{"compound": "cubic diamond (C)", "system": "H_{C}, charge +1, H relaxed off the site, no free-carrier scattering, 1e20 defects/cm³", "method": "HSE06 (partly with r2SCAN force constants) + T-matrix and Boltzmann transport", "remark": "the same calculation in r2SCAN missed its lab check on dopants that give free carriers; from a small supercell, whose images affect the defect strongly", "mean phonon-defect scattering rate τ⁻¹ at 4 THz from the mass perturbation V_M alone [ns⁻¹]": 0.032, "mean phonon-defect scattering rate τ⁻¹ at 6 THz from the mass perturbation V_M alone [ns⁻¹]": 0.16, "mean phonon-defect scattering rate τ⁻¹ at 8 THz from the mass perturbation V_M alone [ns⁻¹]": 0.49, "mean phonon-defect scattering rate τ⁻¹ at 12 THz from the mass perturbation V_M alone [ns⁻¹]": 2.3, "mean phonon-defect scattering rate τ⁻¹ at 16 THz from the mass perturbation V_M alone [ns⁻¹]": 7.8, "mean phonon-defect scattering rate τ⁻¹ at 24 THz from the mass perturbation V_M alone [ns⁻¹]": 37}
{"compound": "RuAl", "space_group": "Pm3̄m", "system": "isolated [110] wire in vacuum, 1.2 nm in diameter,, 36 atoms per repeat, as Al18Ru18, 300 K, current along the wire", "method": "PBEsol on rescaled r2SCAN geometries", "remark": "not checked against measurements; functionals differ widely on its moments", "ballistic conductance at E − E_F = -0.2 eV [G₀]": 7.66, "ballistic conductance at E − E_F = -0.1 eV [G₀]": 6.53, "ballistic conductance at E − E_F = +0.1 eV [G₀]": 6.10, "ballistic conductance at E − E_F = +0.2 eV [G₀]": 4.94}
{"compound": "one Ni atom on free-standing monolayer GaSe with one Se vacancy in the upper face", "system": "where it lands from above, in a periodic sheet of 63 atoms", "method": "HSE06+rVV10 on r2SCAN+rVV10 geometries", "highest occupied eigenvalue aligned to the electrostatic vacuum potential on the atom's side [eV]": -6.21, "LUMO level, with the atom-side vacuum level as zero [eV]": -3.66}
{"compound": "isolated Fe atom on suspended single-layer h-BN with a V_B defect whose 3 nearest-neighbour atoms are replaced by O", "system": "where it lands", "method": "r2SCAN+rVV10", "remark": "this method missed its lab check", "magnitude of z relative to the sheet midplane [Å]": 1.83}
{"compound": "LuAu3", "space_group": "Pmmn", "system": "r2SCAN structure, axes a < c < b", "method": "r2SCAN+SOC + Boltzmann transport with a constant mean free path", "remark": "not checked against measurements", "orbital contribution to the transverse MR ratio (3-axis avg., B·λ = 100 T·nm) [%]": 2.9, "orbital contribution to the transverse MR ratio (3-axis avg., B·λ = 1000 T·nm) [%]": 63, "three-axis-averaged longitudinal orbital magnetoresistance at Bλ = 100 T·nm [%]": 1.1, "three-axis-averaged longitudinal orbital magnetoresistance at Bλ = 1000 T·nm [%]": 16}
{"compound": "Mg in place of one Co atom 2.1 Å below the Al/Co-terminated CoAl(110) surface", "method": "rev-vdW-DF2", "remark": "this method missed its lab check on pure metals", "substitution energy of Mg for Co relative to solid Mg and ferromagnetic bulk Co [eV]": 1.54, "segregation energy relative to the equivalent site 4.1 Å below the surface (negative if this site is favored) [eV]": -0.87}
{"compound": "the gas-phase dissociative electron attachment e⁻ + IrOI → IrO + I⁻", "method": "ωB97M-V//ωB97X-D3(BJ)", "remark": "not checked against measurements; a ground state's spin is unsure; spin-contaminated", "thermochemical threshold at 0 K [eV]": -0.30}
{"compound": "surface reaction SiCl₂I₂* → SiClI₂* + Cl* on the Si-terminated MnP-type RhSi(011) surface (axes b < a < c)", "method": "RPBE//rev-vdW-DF2", "remark": "a reactant or product has no intact minimum; further bonds break past the saddle; the reactant is unbound in this method, so this means little", "energy barrier for the surface reaction from the adsorbed initial state [eV]": 0.35}
{"compound": "one fluorine atom on suspended graphene containing a single carbon vacancy", "method": "rev-vdW-DF2 on r2SCAN+rVV10 geometries", "remark": "r2SCAN+rVV10 missed the one such barrier measured; only between two bound sites, not for getting free; partly strain, at r2SCAN+rVV10's lattice constant", "barrier height for translocation through the sheet starting from where it lands [eV]": 3.05}
{"compound": "La₂TeI₂", "space_group": "R3̄m", "system": "r2SCAN structure", "method": "LAK", "remark": "without dispersion, so weakly bound layers or chains may lie too far apart", "ρ₀λ product along a (constant mean free path approximation) [×10⁻¹⁶ Ω m²]": 24.7, "product of bulk resistivity and electron mean free path for current along c, with constant mean free path [×10⁻¹⁶ Ω m²]": 7280, "ratio λ/⟨σ⟩ of mean free path to direction-averaged conductivity (constant λ) [×10⁻¹⁶ Ω m²]": 36.9}
{"compound": "pristine TiN(100)", "system": "ordered monolayer of the amine C12H27N (R-NH2 → RNH2*, R = dodecyl), 3.2 molecules per nm², 2 per cell", "method": "BEEF-vdW on rev-vdW-DF2 geometries", "remark": "not checked against measurements", "monolayer formation energy per molecule from the uncoated substrate and the vapor (negative values favorable) [eV]": -1.31, "bare-surface work function Φ_0 [eV]": 3.14}
{"compound": "isolated neutral K–Co atom pair", "system": "lowest electronic state found, head-on collision, by centre-of-mass energy", "method": "scalar-relativistic PBE0", "remark": "not checked against measurements", "internuclear separation at closest approach for E = 1 eV [Å]": 1.923, "internuclear separation at closest approach for E = 3 eV [Å]": 1.684, "internuclear separation at closest approach for E = 10 eV [Å]": 1.404, "internuclear separation at closest approach for E = 30 eV [Å]": 1.161, "internuclear separation at closest approach for E = 100 eV [Å]": 0.899, "internuclear separation at closest approach for E = 300 eV [Å]": 0.693}
{"compound": "a 3-atom In cluster on a free monolayer of MoS2, with one top S in 16 missing", "system": "lowest form found, unreacted with the surface", "method": "rev-vdW-DF2", "remark": "the same calculation in r2SCAN+rVV10 missed its lab check; a much lower form may have been missed; a cluster changed between flat and heaped in this method; the heaped form may be barely stable, or a saddle; the flat form isn't level", "per-atom atomisation energy of the adsorbed cluster into gas-phase atoms, leaving the clean slab [eV]": 2.21}
{"compound": "amorphous mixed oxide of indium, gallium and zinc in the atomic proportions 1:3:6", "system": "Zn atom (bonded to 4 O; 3.86 Å from the defect) at an O vacancy holding one H (charge -1; as H on metal; the missing O was bonded to 2 Ga and 1 Zn; nearest metals Ga at 1.8 Å, Zn at 2.0 Å, Ga at 2.4 Å, Zn at 2.5 Å and Zn at 3.1 Å)", "method": "DFT-r2SCAN", "remark": "such values missed their lab check; a learned potential made the glass; it may ionize in a larger cell; metals trap two of the electrons, and in HSE06 such forms are almost never as stable as charge +1", "electric quadrupole interaction constant C_Q(⁶⁷Zn) [MHz]": 27.6, "η (EFG)": 0.61}
{"compound": "Pd single atom on free-standing 1L h-BN with a four-atom vacancy cluster (one N plus three neighbours) whose 6 rim atoms are substituted by O", "system": "where it lands, in a periodic sheet of 68 atoms", "method": "r2SCAN+rVV10", "highest occupied eigenvalue aligned to the electrostatic vacuum potential on the atom's side [eV]": -2.53, "LUMO level, with the atom-side vacuum level as zero [eV]": -1.22}
{"compound": "gas-phase reaction Sn(OiPr)2 → SnH(OiPr) + Me2CO", "method": "transition-state theory on ωB97M(2)//PBE0-D3(BJ)", "remark": "not checked against measurements; the saddle lies below the separated products", "log10 k∞ (s⁻¹) at 200 °C": 0.1, "log10 k∞ (s⁻¹) at 300 °C": 2.4, "log10 k∞ (s⁻¹) at 400 °C": 4.1}
{"compound": "formation of TaCl₄ and SiH₃Cl from TaCl₅ and SiH₃ via gas-phase abstraction", "method": "r2SCAN-D4//ωB97X-D3(BJ)", "remark": "the same calculation in ωB97M-V missed its lab check on transition metals' reaction enthalpies; strong spin-orbit coupling is left out", "H(products) − H(reactants) at 298 K [kJ/mol]": -79.3}
{"compound": "clean GaN(11-20)", "system": "reaction GaCl3(g) → GaCl2* + Cl* (dissociative adsorption; GaCl2 goes to the Ga atom and Cl to the N atom) at two bonded surface atoms (bare Ga and bare N), 1.14 nm² cell", "method": "HSE06-D3(BJ)//r2SCAN+rVV10", "remark": "not checked against measurements", "binding energy before reaction (negative if bound) [eV]": -3.37, "best-site reaction energy, separated reactants to product (best of the sites found) [eV]": -1.54}
{"compound": "MoO₂Br₂* dissociation to MoO₂Br* + Br* at the (110) surface of molybdenum", "method": "r2SCAN+rVV10//rev-vdW-DF2", "remark": "the same calculation in rev-vdW-DF2 missed its lab check; it probably has a faster way to split", "energy barrier for the surface reaction from the adsorbed initial state [eV]": 0.30, "E_a,app (from the gas-phase reactant) [eV]": -5.75}
{"compound": "α-cristobalite SiO₂(101) with 4.9 Q3 silanols (single Si-OH) per nm²", "system": "reaction O-SiMe3* + H2O2 → O-SiMe2(OMe)* + H2O (oxidant's insertion; following O-H* + SiMe3(NMe2) → O-SiMe3* + HNMe2; the grafted Si is bonded to one O of the surface), 1.63 nm² cell", "method": "transition-state theory on HSE06-D3(BJ)//r2SCAN+rVV10", "remark": "not checked against measurements", "log₁₀ of the rate of crossing the barrier from the gas, per free site, in s⁻¹, at p = 1 Torr and T = 100 °C": -15.7, "log₁₀ of the rate of crossing the barrier from the gas, per free site, in s⁻¹, at p = 1 Torr and T = 200 °C": -12.4, "log₁₀ of the rate of crossing the barrier from the gas, per free site, in s⁻¹, at p = 1 Torr and T = 300 °C": -10.2, "log₁₀ of the rate of crossing the barrier from the gas, per free site, in s⁻¹, at p = 1 Torr and T = 400 °C": -8.6, "log10[k(100 °C)/s⁻¹], starting from the adsorbed state": -13.0, "log10[k(200 °C)/s⁻¹], starting from the adsorbed state": -7.9}
{"compound": "amorphous mixed oxide of indium, gallium and zinc in the atomic proportions 10:1:1", "system": "O atom (neighbours In at 2.03 Å (which has 4 O), In at 2.15 Å (5 O), In at 2.36 Å (6 O); 1.37 Å from the defect) at an O vacancy (charge +2; the missing O was bonded to 3 In; nearest metals In at 2.1 Å, In at 2.3 Å, In at 2.5 Å, In at 2.9 Å and In at 3.4 Å)", "method": "r2SCAN with half a core hole", "remark": "such values missed their lab check; a learned potential made the glass", "change in oxygen K-edge X-ray absorption onset energy from that of the same atom without the defect [eV]": -0.78, "O K-edge NEXAFS centroid shift referenced to the same atom without the defect [eV]": -0.84}
{"compound": "splitting of a free CoBr₂ molecule into neutral CoBr and Br fragments", "method": "CCSD(T)//ωB97X-D3(BJ)", "remark": "not checked against measurements", "energy required to break the bond at T = 0 K [eV]": 3.70}
{"compound": "isolated neutral S–Te atom pair", "system": "lowest electronic state found, classical scattering by the repulsive part of the potential, Te striking S at rest, by laboratory energy", "method": "scalar-relativistic r2SCAN", "remark": "not checked against measurements", "nuclear stopping cross-section S_n(E) at E = 498 eV [eV Å²]": 711, "nuclear stopping cross-section S_n(E) at E = 1494 eV [eV Å²]": 1260, "nuclear stopping cross-section S_n(E) at E = 4980 eV [eV Å²]": 2150}
{"compound": "Si-doped rocksalt Al₀.₇₅Sc₀.₂₅N with Si on 6.25% of cation sites and charge-compensating cation vacancies on 2.08%", "system": "stress-free, one quasi-random Al32Sc12Si3N48 cell", "method": "DFT-PBEsol", "remark": "not checked against measurements", "a-axis lattice parameter [Å]": 4.163}
{"compound": "amorphous mixed oxide of indium, gallium and zinc in the atomic proportions 4:2:3", "system": "O atom (bonded to 2 In and 2 Zn at 2.01 to 2.17 Å), defect-free, quenched sample 5", "method": "DFT-r2SCAN", "remark": "such values missed their lab check; a learned potential made the glass", "¹⁷O C_Q [MHz]": 3.24, "η (EFG)": 0.34}
{"compound": "gaseous GeHI2", "system": "name: diiodogermyl radical", "method": "ωB97X-D3(BJ)", "harmonic frequency 1 of 6 (lowest to highest) [1/cm]": 70, "harmonic frequency 2 of 6 (lowest to highest) [1/cm]": 245, "harmonic frequency 3 of 6 (lowest to highest) [1/cm]": 286, "harmonic frequency 4 of 6 (lowest to highest) [1/cm]": 531, "harmonic frequency 5 of 6 (lowest to highest) [1/cm]": 643, "harmonic frequency 6 of 6 (lowest to highest) [1/cm]": 2085}
{"compound": "hydroxyl-terminated α-Al₂O₃(0001) at a bridging OH coverage of 15.3 nm⁻²", "system": "Zr atom (bonded to 4 N, and to O of the surface) of intact adsorbed Zr(NMe2)4, coverage 0.73 per nm²", "method": "HSE06 ΔSCF on r2SCAN+rVV10 geometries", "remark": "its lab check passed, but had no case like this; its calibration, in a metal, may not carry over; less sure for a transition metal in a compound", "binding energy E_b of the zirconium 3d5/2 level with respect to the vacuum level of the surface without adsorbates (calibrated to one measured line) [eV]": 184.82}
{"compound": "entrance-channel complex of the gas-phase HfCl₄ + SiH₃NHSiH₃ → Hf(N(SiH₃)₂)Cl₃ + HCl reaction", "system": "singlet; second reactant: a molecular model of an imide bridge; surface modeled: silicon nitride", "method": "ωB97X-D3(BJ)", "r_H–Cl (bond formed during the reaction) [Å]": 2.76, "hydrogen-chlorine bond order from Mayer analysis for the bond that the reaction forms": 0.00}
{"compound": "OH adsorbed on Ir(211)", "system": "1.09 nm² cell", "method": "rev-vdW-DF2", "remark": "at best metastable in rev-vdW-DF2", "ΔE_f per adsorbate at 11.0 nm^-2 vs. H₂O(g) and H₂(g), mean [eV]": -0.29}
{"compound": "gas-phase dissociative ionization e⁻ + SiEtCl → SiCl⁺ + C2H5 + 2 e⁻", "method": "CCSD(T)//ωB97X-D3(BJ)", "remark": "not checked against measurements", "thermochemical threshold at 0 K [eV]": 10.26}
{"compound": "single O₂ molecule in an interstitial position in amorphous 1:3 In-Zn oxide", "system": "at a site beside a void where it rests at charge 0 as a triplet O2 molecule, with O bonded to no metal, and O bonded to Zn at 2.47 Å", "method": "DFT-r2SCAN", "remark": "a learned potential made the glass; not checked against measurements, and a related check on crystals missed; one site in one model; includes a lasting rearrangement of the glass", "defect correlation energy U_eff [eV]": 0.23}
{"compound": "V_O near the interface of SiO₂ and Si₃N₄, with SiO₂ on top", "system": "2.6 Å into the amorphous SiO2 from interface 2, at a site bonded to 2 Si", "method": "DFT-HSE06", "remark": "one site in one model; a metastable level; this method missed its lab check; includes rebonding", "vertical charge transition level above the VBM of amorphous Si₃N₄ (charge +1 → 0) [eV]": 4.14, "reorganisation energy released in charge state 0 after vertical charge transition from +1 [eV]": 4.02, "ΔQ between the relaxed geometries of charge states +1 and 0 [amu^½ Å]": 10.0}